When the point defect Na_Ga in wurtzite GaN (P6₃mc) (charge 0, spin 1, about Cs symmetry, nucleus: Ga with 4 N at 1.87 to 1.98 Å, 3.96 Å from the atom with the most spin) is calculated with HSE (remark: the isotropic part lacks core polarization), the isotropic ⁶⁹Ga hyperfine coupling a is -6.86 MHz and the axial ⁶⁹Ga hyperfine coupling b (A∥ = a + 2b) is 0.14 MHz.
We ran r2SCAN on HSE06 geometries on the Hᵢ–Zn_Ga pair in InGaZnO₄ (indium gallium zinc oxide) (P2/m) (Ga and Zn ordered in rows, charge +1, spin 1/2, about C1 symmetry, nucleus: Ga with 5 O at 1.85 to 2.14 Å, 1.94 Å from the atom with the most spin) (remark: the isotropic part lacks core polarization; in a test radical the isotropic part was over 25% off the all-electron value) and found that its isotropic ⁶⁹Ga hyperfine coupling a is -53.4 MHz and its axial ⁶⁹Ga hyperfine coupling b (A∥ = a + 2b) is 0.58 MHz.
We ran HSE on the V_Ga–Ti_Ga pair in beta-Ga₂O₃ (C2/m) (charge 0, spin 1, on the Ga site with 4 O at a mean 1.84 Å and the Ga site with 4 O at a mean 1.84 Å, about C2h symmetry, nucleus: Ga with 4 O at 1.83 to 1.86 Å, 4.28 Å from the atom with the most spin, mean of 2 alike) (remark: the isotropic part lacks core polarization) and found that its isotropic ⁶⁹Ga hyperfine coupling a is -2.01 MHz and its axial ⁶⁹Ga hyperfine coupling b (A∥ = a + 2b) is 0.15 MHz.
We ran HSE on the point defect V_As in zinc-blende GaAs (F-43m) (charge 0, spin 1/2, about Cs symmetry, nucleus: Ga with 4 As at 2.45 to 2.46 Å, 4.14 Å from the atom with the most spin, mean of 2 alike) (remark: this charge is never the stable one; the isotropic part lacks core polarization) and found that its isotropic ⁶⁹Ga hyperfine coupling a is 140 MHz and its axial ⁶⁹Ga hyperfine coupling b (A∥ = a + 2b) is 6.22 MHz.